free-standing brookite TiO<sub>2</sub> nanosheet with (100) faces and 6 cation layers, indexing cell 9.2 Å × 5.4 Å × 5.1 Å, HF uptake of 3 per 28 Å² per side by PBEsol on r2SCAN+rVV10 geometries (remark: not checked against measurements; these methods wrongly put other TiO2 phases below rutile) → energy relative to the bulk rutile (P42/mnm) phase and free HF at 0 K -365.6 meV per cation, energy of the crystal that it was cut from relative to the bulk rutile (P42/mnm) phase -41.9 meV per cation